Simulation summary

F-decorated V_N near the interface between Si3N4 and the polar GaN surfaces, 6.0 Å into the GaN from interface 2, the N face, (000-1), of GaN against Si3N4 by HISS (remark: one site in one model; the same calculation in HSE06 missed its lab check) => transition level above valence band of GaN (+2/0) 3.06 eV
SiO2/GaN(1-100) interface with a nearby nitrogen vacancy, 1.7 Å into the GaN from interface 1, at a site bonded to 4 Ga by TASK (remark: one site in one model; one charge is only metastable; the defect moves or rebonds away from this site; includes a wider rearrangement of the stack; its rebonding leaves an atom further out short of a bond; the same calculation in HSE06 missed its lab check) => transition level above valence band of GaN (+3/+2) -0.53 eV